crystal; symmetry; system; method; remark; result
alpha-quartz SiO2; P3_221; Cu interstitial adjacent to Sn on the Si site, charge +1, atom: Sn with 4 O at 1.89 to 1.99 Å, part of the defect; PBEsol ΔSCF on r2SCAN geometries; such values missed their lab check, which had only other elements; Sn 3d BE shift referenced to the tin-on-silicon defect with charge 0 1.04 eV
the reaction CH3CHC* → CH2CHC* + H* on Ru(10-15); -; -; rev-vdW-DF2; this method missed its lab check; activation energy from the adsorbed reactant 0.08 eV
the gas-phase dissociation P(SiH3)2⁺ (rearranged) → P(SiH3) + SiH3⁺; -; -; ωB97M-V//ωB97X-D3(BJ); not checked against measurements; D(0 K) 3.60 eV
reaction Ir(CH2CHCHCH2)Cp(g) + 25/2 H2(g) → Ir(s) + 9 CH4(g); -; -; RPBE//rev-vdW-DF2; this method missed its lab check, putting depositions too far uphill; "ZPE-uncorrected reaction energy (electronic energies only) -12.22 eV; free energy change of the reaction at 200 °C, 1 bar of each gas -8.22 eV; free energy change of the reaction at 300 °C, 1 bar of each gas -7.78 eV; free energy change of the reaction at 400 °C, 1 bar of each gas -7.30 eV"
ZnO with 33.3% cation-site Mg doping in the layered-hexagonal (h-BN-type) phase, layers held planar; -; clamped to the wurtzite phase's (0001) plane at 0% biaxial strain, one quasi-random Zn32Mg16O48 cell; r2SCAN+rVV10; -; "effective coordination number of zinc 3.3; average bond length l_av of Zn 1.886 angstrom; effective coordination number of magnesium 3.9; average bond length l_av of Mg 1.917 angstrom; effective coordination number of oxygen 3.4; average bond length l_av of O 1.896 angstrom"
unpassivated MgO(100) surface; -; etch step PF3(g) → F (on 2 Mg) + PF2 (on 2 Mg and 1 O) (PF3 breaking its P-F bond), 1.41 nm² cell; HSE06-D3(BJ)//r2SCAN+rVV10; "the saddle covers only a later part of the step; the saddle may be that of another motion"; calculated transition-state bandgap of the thin slab with surface states 4.81 eV
polar orthorhombic (Pca21) ZrO2 with Cd on 6.25% of the cation sites and compensating vacancies on 3.12% of the O sites; -; stress-free, one quasi-random Zr30Cd2O62 cell, uniform polarization reversal with the polar and spacer layers swapping roles; HSE06 on r2SCAN+rVV10 geometries; -; calculated bandgap energy (at the transition state) 4.78 eV
Cl adsorbed on clean Ge(100)-p(2×2) with tilted dimers, 12.5 atoms/nm²; -; reaction Cl(g) → Cl(surface), 1.28 nm² cell; RPBE//r2SCAN+rVV10; "r2SCAN+rVV10 missed its lab check on metals; a rebuilt layer, which a real surface needn't reach"; integral reaction energy at this coverage, averaged from zero coverage -2.62 eV
Rb + Hf system (two neutral atoms in free space); -; lowest electronic state found, relative to the separate atoms; scalar-relativistic r2SCAN; "not checked against measurements; lacks spin-orbit coupling, which matters here"; "interatomic potential energy U(r) at r = 1.8 Å 10.06 eV; interatomic potential energy U(r) at r = 2 Å 4.806 eV; interatomic potential energy U(r) at r = 2.2 Å 2.287 eV; interatomic potential energy U(r) at r = 2.4 Å 1.024 eV; interatomic potential energy U(r) at r = 2.6 Å 0.341 eV; interatomic potential energy U(r) at r = 2.8 Å -0.042 eV"
F⁻ + CH3OCHF⁺ ion-pair channel of gas-phase CHF2OCH3 under electron impact; -; parent molecule: difluoromethyl methyl ether; PBE0-D3(BJ)//ωB97X-D3(BJ); not checked against measurements; thermodynamic threshold energy at 0 K 8.87 eV
bare W(110) slab; -; "reaction HexSH → C6H13S* + H* (by S-H scission; HexSH = hexanethiol), 1.13 nm² cell, gas at 10 Pa"; transition-state theory on r2SCAN+rVV10; "this method missed its lab check on sticking probabilities; an upper limit; no saddle was found"; "log10 of the site-normalized net reaction rate in s⁻¹ at 150 °C, with competing channels neglected 4.4; log10 of the site-normalized net reaction rate in s⁻¹ at 250 °C, with competing channels neglected 4.3; log10 of the site-normalized net reaction rate in s⁻¹ at 350 °C, with competing channels neglected 4.3; log10 of the site-normalized net reaction rate in s⁻¹ at 450 °C, with competing channels neglected 4.3"
gaseous [B(vinyl)Cl2]2; -; -; PBE0-D3(BJ); -; "dipole moment of the molecule, μ 0.18 D; energy of the highest-lying occupied molecular orbital -8.49 eV; calculated ΔE_HOMO-LUMO 6.14 eV; zero point energy 261.6 kJ mol⁻¹; S°(298 K) 492 J/(mol K); harmonic wavenumber of the most intense infrared absorption 926 cm^-1"
single Cl atom inserted into amorphous Ti42Si8N50; -; in one cell, at the highest saddle of the easiest endless path, with nearby atoms Ti 2.24, Ti 2.37, Si 2.44, Ti 2.47, N 2.57 Å away, without zero-point energy; PBEsol on rescaled r2SCAN geometries; "not checked against measurements; for H in metallic glasses such barriers are mostly above the measured ones; a learned potential made the glass"; activation energy for permeation per atom relative to Cl2 gas 1.77 eV
N vacancy in a sandwich of amorphous Al2O3 between TiN(001) electrodes; -; 4.2 Å inside the electrode from interface 1, at a site bonded to 6 Ti, 8.6×10¹³ per cm²; LAK; "one site in one model; not checked against measurements"; formation energy with the electron reservoir at the electrode Fermi level and N2 molecules as the atomic reservoir 2.79 eV
protonolysis reaction MoO2I2(g) + HCl(g) → MoO2ClI(g) + HI(g); -; -; r2SCAN-D4//ωB97X-D3(BJ); the same calculation in ωB97M-V missed its lab check on transition metals' reaction enthalpies; 298 K reaction enthalpy -1.0 kJ mol⁻¹
HfO2 with the monoclinic P21/c structure, Ca acceptors on 3.12% of the cation sublattice, O-site vacancies (1.56%) providing charge compensation; -; stress-free, one quasi-random Hf31CaO63 cell; r2SCAN+rVV10; -; "effective coordination number of calcium 5.9; average bond length l_av of Ca 2.264 angstrom; effective coordination number of hafnium 6.6; average bond length l_av of Hf 2.123 angstrom; effective coordination number of oxygen 3.4; average bond length l_av of O 2.127 angstrom"
Ta(N(CH3)2)2(NH3) adsorbed on N-terminated ε-TaN(10-11); -; -; r2SCAN+rVV10//rev-vdW-DF2; the same calculation in rev-vdW-DF2 missed its lab check; formation energy referenced to solid Ta and gas-phase CH4, NH3 and H2 0.08 eV
α-Al2O3; R-3c; F on O's site next to N on O's site, in its lowest form at each charge; DD-r2SCAN; "its two charges lie on unlike sites or axes; not checked against measurements"; "ε(+/0) − E_v 3.56 eV; d(E_T − E_V)/dp, +1/0 level 0 meV/GPa; pressure coefficient of E_C − ε(+1/0) 50 meV/GPa"
(31-41) twin boundary in hcp Zr; -; -; PBEsol; "not checked against measurements; a lower structure may exist; may depend on the cell's size; the boundary is a wide layer"; separation work 3.24 J m-2
(111)-oriented TiN with O on every N site of the next growth layer and H attached to one of every three such O atoms; -; "Cl atom (bonded to Mo; accepting an H bond from O; one of 3 alike) of intact adsorbed MoCl5, coverage 1.08 per nm²"; r2SCAN ΔSCF on r2SCAN+rVV10 geometries; "its lab check passed, but had no case like this; an idealized termination; may be in another magnetic state; a bond of the surface opens"; Cl 2p3/2 core-electron binding energy (CEBE) from E_F on a scale anchored to one measured line 197.59 eV
amorphous In-Ga oxide (In:Ga = 1:5); -; O atom (bonded to 3 Ga at 1.86 to 1.89 Å), defect-free, quenched sample 1; LAK on r2SCAN geometries; "such values missed their lab check; a learned potential made the glass"; ¹⁷O QCC (C_Q) 4.67 MHz
Ir3Ge7-type Mo3Sb7; -; r2SCAN structure; LAK; -; mean Fermi velocity v_F 2.52 ×10⁵ m/s
otherwise H-covered Si(001)-2×1; -; band of the antisymmetric deformation of SnH3 bonded to Ge (2 modes per cell) at the reacting site after the step SnH4(g) → SnH3* + H* (at the two atoms of one dimer (bare Ge and bare Ge)), 2.4 nm² cell; PBEsol; the product may have lower forms; intensity-weighted ⟨ν̃_harm⟩ 685 cm^-1
antipolar Pbca phase of Hf0.5Zr0.5O2 with La and Ta substituted on 6.25% and 6.25% of the cation sites, respectively; -; stress-free, one quasi-random Hf14Zr14La2Ta2O64 cell; r2SCAN+rVV10; -; "effective coordination number of tantalum 6.8; average bond length l_av of Ta 2.053 angstrom; effective coordination number of oxygen 3.3; average bond length l_av of O 2.140 angstrom"